Simulation summary

Crystal  Space group  Method  Result
SnMg4La5  P4/mmm, no. 123  r2SCAN  plasma frequency 2.29 eV; rms Fermi velocity 2.85 ×10⁵ m/s; resistivity times mean free path 30.0 ×10⁻¹⁶ Ω m²; lowest plasma frequency 0.96 eV; highest plasma frequency 2.71 eV; resistivity times mean free path along best axis 21.5 ×10⁻¹⁶ Ω m²
monoclinic cobalt monogermanide  -  r2SCAN  plasma frequency 4.42 eV; rms Fermi velocity 4.51 ×10⁵ m/s; resistivity times mean free path 12.1 ×10⁻¹⁶ Ω m²; lowest plasma frequency 2.39 eV; highest plasma frequency 6.53 eV; resistivity times mean free path along best axis 6.06 ×10⁻¹⁶ Ω m²
Sr2Ni3AgAs4  P-4m2  r2SCAN  plasma frequency 3.71 eV; rms Fermi velocity 5.12 ×10⁵ m/s; resistivity times mean free path 19.0 ×10⁻¹⁶ Ω m²; lowest plasma frequency 2.83 eV; highest plasma frequency 4.09 eV; resistivity times mean free path along best axis 15.5 ×10⁻¹⁶ Ω m²
AlNb14Ti  P4/mmm, no. 123  r2SCAN  plasma frequency 5.46 eV; rms Fermi velocity 4.02 ×10⁵ m/s; resistivity times mean free path 6.99 ×10⁻¹⁶ Ω m²; lowest plasma frequency 5.32 eV; highest plasma frequency 5.74 eV; resistivity times mean free path along best axis 6.34 ×10⁻¹⁶ Ω m²
Cu8CaAs4  I4/m, no. 87  r2SCAN  plasma frequency 3.33 eV; rms Fermi velocity 4.59 ×10⁵ m/s; resistivity times mean free path 21.8 ×10⁻¹⁶ Ω m²; lowest plasma frequency 2.47 eV; highest plasma frequency 4.58 eV; resistivity times mean free path along best axis 12.1 ×10⁻¹⁶ Ω m²
Ta4FeB  P4/mcc  r2SCAN  plasma frequency 2.00 eV; rms Fermi velocity 2.08 ×10⁵ m/s; resistivity times mean free path 28.5 ×10⁻¹⁶ Ω m²; lowest plasma frequency 1.62 eV; highest plasma frequency 2.59 eV; resistivity times mean free path along best axis 18.8 ×10⁻¹⁶ Ω m²
Co9MgSc2  R-3m, no. 166  r2SCAN  plasma frequency 3.54 eV; rms Fermi velocity 2.81 ×10⁵ m/s; resistivity times mean free path 15.3 ×10⁻¹⁶ Ω m²; lowest plasma frequency 3.37 eV; highest plasma frequency 3.62 eV; resistivity times mean free path along best axis 14.1 ×10⁻¹⁶ Ω m²
Ir3Zn2Si  Cmmm  r2SCAN  plasma frequency 5.93 eV; rms Fermi velocity 10.3 ×10⁵ m/s; resistivity times mean free path 14.9 ×10⁻¹⁶ Ω m²; lowest plasma frequency 5.51 eV; highest plasma frequency 6.20 eV; resistivity times mean free path along best axis 13.6 ×10⁻¹⁶ Ω m²
Ga4Cu3NiY2  P-4m2, no. 115  r2SCAN  plasma frequency 5.21 eV; rms Fermi velocity 5.90 ×10⁵ m/s; resistivity times mean free path 11.0 ×10⁻¹⁶ Ω m²; lowest plasma frequency 4.11 eV; highest plasma frequency 5.67 eV; resistivity times mean free path along best axis 9.21 ×10⁻¹⁶ Ω m²
Au2Pd2Ti  P2_1/m, no. 11  r2SCAN  plasma frequency 3.26 eV; rms Fermi velocity 3.38 ×10⁵ m/s; resistivity times mean free path 16.7 ×10⁻¹⁶ Ω m²; lowest plasma frequency 2.70 eV; highest plasma frequency 3.96 eV; resistivity times mean free path along best axis 12.0 ×10⁻¹⁶ Ω m²
AuPtSr2N  P4/mmm, no. 123  r2SCAN  plasma frequency 4.29 eV; rms Fermi velocity 6.12 ×10⁵ m/s; resistivity times mean free path 17.2 ×10⁻¹⁶ Ω m²; lowest plasma frequency 3.47 eV; highest plasma frequency 5.58 eV; resistivity times mean free path along best axis 9.89 ×10⁻¹⁶ Ω m²
Sr3Ni2Al7  R-3m  r2SCAN  plasma frequency 4.28 eV; rms Fermi velocity 5.29 ×10⁵ m/s; resistivity times mean free path 15.0 ×10⁻¹⁶ Ω m²; lowest plasma frequency 4.07 eV; highest plasma frequency 4.38 eV; resistivity times mean free path along best axis 14.4 ×10⁻¹⁶ Ω m²
Zn7Ag3Cu2  P2/m, no. 10  r2SCAN  plasma frequency 6.88 eV; rms Fermi velocity 11.2 ×10⁵ m/s; resistivity times mean free path 12.1 ×10⁻¹⁶ Ω m²; lowest plasma frequency 6.12 eV; highest plasma frequency 7.68 eV; resistivity times mean free path along best axis 9.90 ×10⁻¹⁶ Ω m²
Cu3BaS3  R-3, no. 148  r2SCAN  plasma frequency 2.13 eV; rms Fermi velocity 2.42 ×10⁵ m/s; resistivity times mean free path 28.3 ×10⁻¹⁶ Ω m²; lowest plasma frequency 1.06 eV; highest plasma frequency 2.50 eV; resistivity times mean free path along best axis 20.8 ×10⁻¹⁶ Ω m²
Zn4CrHf  F-43m, no. 216  r2SCAN  plasma frequency 2.70 eV; rms Fermi velocity 2.49 ×10⁵ m/s; resistivity times mean free path 20.1 ×10⁻¹⁶ Ω m²; spin polarisation of current -100 %
Ni3Ca2Ge  P6_3/mmc, no. 194  r2SCAN  plasma frequency 3.07 eV; rms Fermi velocity 2.91 ×10⁵ m/s; resistivity times mean free path 16.8 ×10⁻¹⁶ Ω m²; lowest plasma frequency 2.12 eV; highest plasma frequency 4.39 eV; resistivity times mean free path along best axis 8.70 ×10⁻¹⁶ Ω m²
Ag6Ca2P5  I4/mmm, no. 139  r2SCAN  plasma frequency 3.07 eV; rms Fermi velocity 6.27 ×10⁵ m/s; resistivity times mean free path 34.0 ×10⁻¹⁶ Ω m²; lowest plasma frequency 2.59 eV; highest plasma frequency 3.29 eV; resistivity times mean free path along best axis 30.5 ×10⁻¹⁶ Ω m²
InPdSc  P-62m, no. 189  r2SCAN  plasma frequency 3.49 eV; rms Fermi velocity 3.63 ×10⁵ m/s; resistivity times mean free path 16.9 ×10⁻¹⁶ Ω m²; lowest plasma frequency 2.79 eV; highest plasma frequency 4.58 eV; resistivity times mean free path along best axis 10.5 ×10⁻¹⁶ Ω m²
Al3Ba4Si  Pmm2, no. 25  r2SCAN  plasma frequency 0.83 eV; rms Fermi velocity 1.73 ×10⁵ m/s; resistivity times mean free path 141 ×10⁻¹⁶ Ω m²; lowest plasma frequency 0.65 eV; highest plasma frequency 1.10 eV; resistivity times mean free path along best axis 93.0 ×10⁻¹⁶ Ω m²
ScTaCr4  F-43m  r2SCAN  plasma frequency 3.96 eV; rms Fermi velocity 4.47 ×10⁵ m/s; resistivity times mean free path 14.7 ×10⁻¹⁶ Ω m²
AlZnAuTi  Pmmm, no. 47  r2SCAN  plasma frequency 4.03 eV; rms Fermi velocity 4.49 ×10⁵ m/s; resistivity times mean free path 14.8 ×10⁻¹⁶ Ω m²; lowest plasma frequency 3.11 eV; highest plasma frequency 4.55 eV; resistivity times mean free path along best axis 11.4 ×10⁻¹⁶ Ω m²
AgCo4Nb  F-43m, no. 216  r2SCAN  plasma frequency 3.35 eV; rms Fermi velocity 2.37 ×10⁵ m/s; resistivity times mean free path 11.3 ×10⁻¹⁶ Ω m²; spin polarisation of current -8 %
PtIr3B3  R-3, no. 148  r2SCAN  plasma frequency 3.41 eV; rms Fermi velocity 4.52 ×10⁵ m/s; resistivity times mean free path 20.5 ×10⁻¹⁶ Ω m²; lowest plasma frequency 2.31 eV; highest plasma frequency 3.85 eV; resistivity times mean free path along best axis 16.3 ×10⁻¹⁶ Ω m²
AlBiS  C2/m, no. 12  r²SCAN+rVV10  plasma frequency 3.89 eV; rms Fermi velocity 14.7 ×10⁵ m/s; resistivity times mean free path 47.6 ×10⁻¹⁶ Ω m²; lowest plasma frequency 0.18 eV; highest plasma frequency 6.72 eV; resistivity times mean free path along best axis 15.9 ×10⁻¹⁶ Ω m²
ordered Hf0.5Ti1.5Mn  P4/mmm, no. 123  r2SCAN  plasma frequency 4.40 eV; rms Fermi velocity 3.11 ×10⁵ m/s; resistivity times mean free path 8.44 ×10⁻¹⁶ Ω m²; lowest plasma frequency 2.65 eV; highest plasma frequency 5.05 eV; resistivity times mean free path along best axis 6.43 ×10⁻¹⁶ Ω m²
Zn9Cu2Ca3  Immm, no. 71  r2SCAN  plasma frequency 4.81 eV; rms Fermi velocity 6.56 ×10⁵ m/s; resistivity times mean free path 15.0 ×10⁻¹⁶ Ω m²; lowest plasma frequency 4.36 eV; highest plasma frequency 5.35 eV; resistivity times mean free path along best axis 12.4 ×10⁻¹⁶ Ω m²
Zr2MnLi3Se6  C2/m, no. 12  r2SCAN  plasma frequency 1.97 eV; rms Fermi velocity 3.47 ×10⁵ m/s; resistivity times mean free path 45.1 ×10⁻¹⁶ Ω m²; lowest plasma frequency 0.34 eV; highest plasma frequency 2.41 eV; resistivity times mean free path along best axis 30.1 ×10⁻¹⁶ Ω m²
SnAlAg2Se4  I-4, no. 82  r²SCAN+rVV10  plasma frequency 1.24 eV; rms Fermi velocity 2.24 ×10⁵ m/s; resistivity times mean free path 80.8 ×10⁻¹⁶ Ω m²; lowest plasma frequency 0.99 eV; highest plasma frequency 1.34 eV; resistivity times mean free path along best axis 70.1 ×10⁻¹⁶ Ω m²
MnFe5  Cmmm  r2SCAN  plasma frequency 5.67 eV; rms Fermi velocity 4.44 ×10⁵ m/s; resistivity times mean free path 8.43 ×10⁻¹⁶ Ω m²; lowest plasma frequency 5.34 eV; highest plasma frequency 6.11 eV; resistivity times mean free path along best axis 6.49 ×10⁻¹⁶ Ω m²
Ti8C4ON3  R-3m, no. 166  r2SCAN  plasma frequency 5.11 eV; rms Fermi velocity 5.22 ×10⁵ m/s; resistivity times mean free path 10.5 ×10⁻¹⁶ Ω m²; lowest plasma frequency 4.47 eV; highest plasma frequency 5.39 eV; resistivity times mean free path along best axis 9.43 ×10⁻¹⁶ Ω m²
GaAuPd3  P-1, no. 2  r2SCAN  plasma frequency 5.29 eV; rms Fermi velocity 6.47 ×10⁵ m/s; resistivity times mean free path 11.9 ×10⁻¹⁶ Ω m²; lowest plasma frequency 4.97 eV; highest plasma frequency 5.60 eV; resistivity times mean free path along best axis 11.0 ×10⁻¹⁶ Ω m²
Y3Ag4Zn2  Amm2  r2SCAN  plasma frequency 4.20 eV; rms Fermi velocity 4.65 ×10⁵ m/s; resistivity times mean free path 14.0 ×10⁻¹⁶ Ω m²; lowest plasma frequency 3.47 eV; highest plasma frequency 5.14 eV; resistivity times mean free path along best axis 8.81 ×10⁻¹⁶ Ω m²